Simulation summary

Na4Al2Sc2Te3Se5 in Cm was studied in DFT-HSE06, where its computed band gap Eg equals 1.08 eV.